DFT results

zinc-blende GaAs [F-43m], carriers: electrons, per-atom: 0.1; DFT-r2SCAN; superconducting temperature with 0.1 electrons per atom in r2SCAN 3.2 K; superconducting temperature by anisotropic theory with 0.1 electrons per atom in r2SCAN 3.3 K; electron-phonon coupling λ with 0.1 electrons per atom in r2SCAN 0.71; logarithmic mean energy of the phonons that couple with 0.1 electrons per atom in r2SCAN 8.5 meV
LiSiB [P63mc], carriers: electrons, per-atom: 0.1; DFT-r2SCAN; superconducting temperature with 0.1 electrons per atom in r2SCAN 35.3 K; superconducting temperature by anisotropic theory with 0.1 electrons per atom in r2SCAN 36.8 K; electron-phonon coupling λ with 0.1 electrons per atom in r2SCAN 1.34; logarithmic mean energy of the phonons that couple with 0.1 electrons per atom in r2SCAN 28.1 meV
Ga$_{4}$GeSb$_{2}$Te [I$\bar{4}$], carriers: electrons, per-atom: 0.1; DFT-r2SCAN; superconducting temperature with 0.1 electrons per atom in r2SCAN 3.8 K; superconducting temperature by anisotropic theory with 0.1 electrons per atom in r2SCAN 3.9 K; electron-phonon coupling λ with 0.1 electrons per atom in r2SCAN 0.81; logarithmic mean energy of the phonons that couple with 0.1 electrons per atom in r2SCAN 7.5 meV
zinc-blende GaP [F$\bar{4}$3m], carriers: electrons, per-atom: 0.1; DFT-r2SCAN; superconducting temperature with 0.1 electrons per atom in r2SCAN 2.1 K; superconducting temperature by anisotropic theory with 0.1 electrons per atom in r2SCAN 2.2 K; electron-phonon coupling λ with 0.1 electrons per atom in r2SCAN 0.54; logarithmic mean energy of the phonons that couple with 0.1 electrons per atom in r2SCAN 13.7 meV
rock-salt BaO, carriers: electrons, per-atom: 0.1; DFT-r2SCAN; superconducting temperature with 0.1 electrons per atom in r2SCAN 0.0 K; superconducting temperature by anisotropic theory with 0.1 electrons per atom in r2SCAN 0.0 K; electron-phonon coupling λ with 0.1 electrons per atom in r2SCAN 0.30; logarithmic mean energy of the phonons that couple with 0.1 electrons per atom in r2SCAN 20.2 meV